Simulation summary

r²SCAN run on orthorhombic AgPdFe2 [#51] (remark: the magnetic order is undecided) finished: maximum on-site magnetic moment = 3.16 μ_B, spontaneous magnetization = 1.19 T, absolute value of the spin polarization at E_F = 43 %, lowest energy among non-FM spin configurations, referenced to FM = 0.0 meV per magnetic atom
r²SCAN run on hexagonal AlGaLa [#191] finished: E_form = -0.7 eV per atom
r²SCAN run on triclinic Ta3FeN6 [#2] finished: maximum on-site magnetic moment = 3.46 μ_B, spontaneous magnetization = 0.00 T, lowest energy among non-FM spin configurations, referenced to FM = -194 meV per magnetic atom
r2SCAN+rVV10 run on rhombohedral TiZnSb2O6 [#166] finished: total magnetic moment per atom = 0.0 Bohr magnetons per atom
r²SCAN run on orthorhombic AlBiO3 [#33], no spin finished: volumetric mass density = 6.28 g/cm3, cohesion energy = 5.08 eV per atom [experimental value: AlBiO3 (perovskite, R3c): density = 8.201 g/cm³ (from unit-cell volume)]
r2SCAN+rVV10 run on YAu3P2 [Cm] finished: volume = 21 Å^3/atom
r2SCAN+U run on hollandite-type MnO2 finished: largest altermagnetic splitting between spin-up and spin-down bands = 0.30 eV, average altermagnetic spin splitting = 0.056 eV, energy by which the lowest altermagnetic ordering is favored over its best non-AM competitor = 8.8 meV per magnetic atom
r2SCAN+rVV10 run on trigonal Pd2Se3 [#162], no spin finished: calculated band gap = 0.0 eV
r2SCAN+rVV10 run on monoclinic Ta3RuNi4Te4 [#10] finished: volumetric mass density = 10.08 g/cm3, E_hull (compound itself excluded from the hull) = 49 meV atom⁻¹, cohesion energy = 5.47 eV per atom, density of states at the Fermi level = 0.49 per eV per atom
r²SCAN run on orthorhombic AlMnTh [#74], (301) slab finished: surface energy per unit area = 1.5 J/m^2
HSE run on monoclinic ZrNa2S3 [#12] finished: width of the stable potential window against sodium = 1.62 V
r²SCAN run on orthorhombic W2InYN6 [#26] finished: total magnetic moment per atom = 0.0 Bohr magnetons per atom